Calculated properties

[PBE] ordered In₀.₅Ga₀.₅P₀.₅Sb₀.₅(112̄0) [No. 160], 8.6 Å film: electron affinity χ = 3.95 eV
[PBE0] In3GaPSbAs2 [Pm] (remark: doubtful: the step to a band edge, which was taken from another method's bands, may not hold here): calculated bandgap = 0.00 eV
[PBEsol] Ru3Rh [Cmcm], (001) surface, 4.3 Å film (remark: doubtful: it includes the strain energy of another functional's geometry): surface energy per unit area = 2.86 J/m²
[rVV10] ordered Bi₂S₁.₅Se₁.₅ [No. 6], atomically thin sheet, 2 layers (remark: doubtful): ionization energy = 5.45 eV
[PBEsol] Ga3Al2As5 [R3m], (11-20) surface, 8.0 Å film: average nearest-neighbor distance = 2.434 Å, distance between the top and bottom atomic planes of the slab = 6.533 Å, minimum distance between any two atoms = 2.420 Å
[PET-MAD-S 1.6+D3(BJ) (machine-learned potential)] ordered In₀.₅Al₀.₂₅Ga₀.₂₅As₀.₇₅Sb₀.₂₅ [No. 6], neutral Sb on the Al site, 32-atom cell, from the pure elements: E_f = 2.44 eV
[r2SCAN+D4] rock-salt aluminum arsenide(001) [No. 225], 10.5 Å film: surface energy per unit area = 0.57 J/m²
[MACE-MPA-0 (machine-learned potential)] TiTaNbC₃(010) [No. 44], 6.7 Å film: surface energy per unit area = 2.00 J/m²
[PBE] CoNiAl2 [Cmcm]: mean atomic volume = 11.9 Å³/atom
[PBE] AuAgSn₂(101̄0) [No. 164], 14.9 Å film (remark: doubtful: it includes the strain energy of another functional's geometry): surface energy per unit area = 0.65 J/m²
[MACE-MPA-0 (machine-learned potential)] cubic Laves phase ZrW₂, neutral W vacancy, 24-atom cell, W-rich: E_f = 3.34 eV
[PET-OMat-S (machine-learned potential)] ordered CdS₀.₅Se₀.₅ [No. 115], neutral S on the Se site, under +1.5% of biaxial strain in the (001) plane, 32-atom cell, from the pure elements: E_f = -0.05 eV
[PBE] ordered Ba₀.₅Sr₀.₅RuO₃ [No. 38], Cl incorporated on the O sublattice (site 2 of 4), 1 in 18: substitution energy E_sub = 2.25 eV
[PBEsol] Ag₂Cu₂Al [No. 107], neutral Cu vacancy (8-fold site), 25-atom cell, from the pure elements: E_f = 0.53 eV
[r2SCAN] CrMo₃C₂N₂ [No. 164], O incorporated on the N sublattice, 1 in 8 (remark: doubtful): DOS near EF (about ±0.4 eV) = 0.338 states/eV per atom
[PBE+D3(BJ)] MgZn₂O₃ [No. 36], neutral O vacancy (site 3 of 3), 24-atom cell, from the pure elements (remark: doubtful: it includes the strain energy of another functional's geometry): E_f = 4.90 eV
[PBE+D3(BJ)] ordered SnS₀.₅Se₁.₅ [No. 6], atomically thin sheet, 2 layers: calculated smallest direct gap = 0.833 eV
[CHGNet 0.3.0 (machine-learned potential)] MnBiFeRuO₆ [No. 146] (remark: not the ground state): K0 = 111 GPa
[PBE+D3(BJ)] rutile germania(100), 11.2 Å film: electron affinity χ = 6.47 eV
[PET-OMat-S (machine-learned potential)] Au2AgSn [P-6m2]: mean atomic volume = 22.5 Å³/atom
[r2SCAN] ordered Hf₀.₂₅Zr₀.₂₅Ti₀.₅S₂ [No. 6]: calculated largest spacing between adjacent energy levels near the Fermi level = 0.763 eV, calculated HOMO-LUMO gap = 0.763 eV
[PBE] Pt₃Au(111) [No. 221], 6.9 Å film: average nearest-neighbor distance = 2.805 Å, distance between the top and bottom atomic planes of the slab = 5.065 Å, minimum distance between any two atoms = 2.795 Å
[PBE] ordered Mg₀.₂₅Cd₀.₂₅Zn₀.₅O(112̄0) [No. 156], 8.4 Å film: electron affinity χ = 4.49 eV
[PBE+D3(BJ)] MgPb₃I₈ [No. 10], atomically thin sheet, 1 layer: CBM effective mass = 0.29 mₑ